DFT results

| Crystal | Symmetry | Functional | Effective mass of electrons in the layer plane [m_e] | n-type DOS effective mass [m_e] | Effective DOS Nc (T = 300 K) [cm^-3] | gap to the next-higher conduction band [eV] | Hole effective mass mh* [m_e] | mh* (∥ layers) [m_e] |
|---|---|---|---|---|---|---|---|---|
| AgRhCl4 | C2/m | r2SCAN+rVV10 | 1.4 | 6.3 | 4e+20 | 0.43 | 1.6 | 1.1 |
| monoclinic Hg2O(NO3) | #14 | r2SCAN+rVV10 | 0.70 | 0.83 | 1.9e+19 | 0.84 | 1.2 | 1.1 |